Task: estimate the hybrid DFT (HSE06) result for Na$_5$GeP$_3$ (P2$_1$/c).
Answer: theoretical direct gap E$_g$^dir 1.88 eV, density ρ 2.41 g cm⁻³ and energy above the lowest-energy combination of other phases -11 meV atom⁻¹

Q: What does DFT (r2SCAN) give for GaZr$_2$MoN$_5$ (P-1)?
A: The formation enthalpy is -1.10 eV atom⁻¹.

Task: estimate the r2SCAN+rVV10 result for Ag$_3$PtSbTe$_4$ (Pca2$_1$).
Answer: density ρ 8.46 g cm⁻³, energy above the lowest-energy combination of other phases 61 meV atom⁻¹, crystal binding energy relative to isolated atoms 3.31 eV atom⁻¹ and D(E$_F$) 0.32 per eV per atom

Task: estimate the r2SCAN+rVV10 result for NiTe (R-3m).
Answer: formation enthalpy -0.18 eV atom⁻¹
Experiment gives NiTe (P63/mmc) a formation enthalpy of -38 kJ/mol (298 K).

Q: What does DFT (r2SCAN) give for BaSrIn2Se5 (Pbca)?
A: The theoretical energy gap is 1.88 eV.

Task: estimate the DFT (r2SCAN) result for Cs$_3$BI$_6$ (P3).
Answer: density ρ 3.94 g cm⁻³, energy above the lowest-energy combination of other phases 86 meV atom⁻¹ and crystal binding energy relative to isolated atoms 2.64 eV atom⁻¹

Task: estimate the hybrid DFT (HSE06) result for Mg$_2$SnGeP$_4$ (I-4).
Answer: theoretical energy gap 2.27 eV

Task: estimate the DFT (r2SCAN) result for Hf$_2$TiNbGa$_2$ (P-4m2).
Answer: logarithmic moment ω$_{log}$ of the Eliashberg spectral function at the r2SCAN level 14.8 meV, clean-limit London penetration depth (r2SCAN) 60 nm, coherence length ξ of the defect-free superconductor calculated with the r2SCAN functional 229 nm, Fermi-surface variation of the superconducting energy gap Δ calculated with r2SCAN 53 % and λ⟨ω²⟩ (r2SCAN) 189 meV²

Q: What does r2SCAN+rVV10 give for BiCu$_3$O$_4$ (I4/mmm)?
A: The theoretical energy gap is 0.00 eV.

Task: estimate the HSE06 fit to orders, Monte Carlo result for ZnOs$_2$O$_6$ (P4$_2$/mnm) (couplings: orders-hse06, transition: Néel, kelvin: 300) (remark: classical, and 1330 K with the quantum factor).
Answer: Néel temperature T$_N$ from a fit to HSE06 energies of magnetic orderings 798 K

Q: What does DFT (r2SCAN) give for Co$_3$In (P6$_3$/mmc)?
A: The V/N is 13.8 Å^3/atom.

Q: What does DFT (r2SCAN) give for Y$_3$Sn (Pm-3m)?
A: The formation enthalpy is -0.46 eV atom⁻¹.

Q: What does r2SCAN+U give for MnCrNbO6 (P42nm)?
A: The theoretical direct gap E$_g$^dir is 1.29 eV.

Q: What does DFT (r2SCAN) give for RaOs$_2$O$_6$ (P-1)?
A: The V/N is 13.0 Å^3/atom.

Q: What does hybrid DFT (HSE06) give for Ba4Sr2Sn3Tc3O18 (P-1)?
A: The theoretical energy gap is 2.92 eV.

Q: What does r2SCAN+rVV10 give for Mg3Sc2Te6 (Cm)?
A: The density ρ is 4.51 g cm⁻³ and the crystal binding energy relative to isolated atoms is 3.76 eV atom⁻¹.

Task: estimate the DFT (r2SCAN) result for HfNb2O7 (C2/c).
Answer: V/N 12.3 Å^3/atom

Q: What does DFT (r2SCAN) give for Co$_2$IrSn (F-43m)?
A: The V/N is 14.2 Å^3/atom.

Q: What does r2SCAN+rVV10 give for PbCd$_5$O$_2$(OH)$_6$F$_4$ (P1)?
A: The bulk modulus B is 99 GPa.

Task: estimate the DFT (r2SCAN) result for AlN (Pa-3).
Answer: total magnetic moment per atom 0.00 Bohr magnetons per atom

Task: estimate the DFT (r2SCAN) result for Ga$_2$RuO$_6$ (P2$_1$/c).
Answer: density ρ 5.47 g cm⁻³, energy above the lowest-energy combination of other phases 72 meV atom⁻¹ and crystal binding energy relative to isolated atoms 4.71 eV atom⁻¹

Q: What does DFT (r2SCAN) give for the (11-2) surface of Rb$_3$LaF$_6$ (P2$_1$/c)?
A: The specific surface energy is 0.28 J/m^2.

Task: estimate the DFT (r2SCAN) result for W2Be2C3 (P63/mmc).
Answer: G-modulus 272.4 GPa and Young's modulus 639 GPa

Task: estimate the DFT (r2SCAN) result for PrZn3WN5 (P21) (remark: 4f levels left out).
Answer: theoretical direct gap E$_g$^dir 1.93 eV

Q: What does r2SCAN+rVV10 give for CoSiTe$_4$ (P1)?
A: The density ρ is 6.24 g cm⁻³, the energy above the lowest-energy combination of other phases is 50 meV atom⁻¹, the crystal binding energy relative to isolated atoms is 3.42 eV atom⁻¹ and the D(E$_F$) is 0.10 per eV per atom.

Task: estimate the r2SCAN+rVV10 result for Ni$_3$GaP$_3$ (Imm2).
Answer: V/N 15.0 Å^3/atom

Q: What does DFT (r2SCAN) give for YSbSe (P4/nmm)?
A: The total magnetic moment per atom is 0.00 Bohr magnetons per atom.

Task: estimate the DFT (r2SCAN) result for the (10-12) surface of TcRu$_3$ (P6$_3$/mmc).
Answer: electron work function 4.41 eV

Task: estimate the DFT (r2SCAN) result for MoNiIrSi$_2$ (Pmc2$_1$).
Answer: formation enthalpy -0.41 eV atom⁻¹

Q: What does r2SCAN+rVV10 give for ZnSbCl$_7$ (P2$_1$)?
A: The formation enthalpy is -1.04 eV atom⁻¹.

Q: What does DFT (r2SCAN) give for Sr$_4$MgPdSi$_2$ (I4/mcm)?
A: The V/N is 27.2 Å^3/atom.

Q: What does hybrid DFT (HSE06) give for PdTeO$_4$ (P2/m)?
A: The theoretical energy gap is 1.89 eV.